Calculated properties

According to HSE06 hybrid DFT, the (001) surface of Hf2CuGe2 (space group C2/m) (8.6 Å film) has a density of states within about 0.2 eV of the Fermi energy of 0.356 states/eV per atom.
At the r2SCAN meta-GGA level, the (110) surface of LaYAg2 (space group P4/mmm) (7.7 Å film) shows a density of states within about 0.2 eV of the Fermi energy of 0.944 states/eV per atom.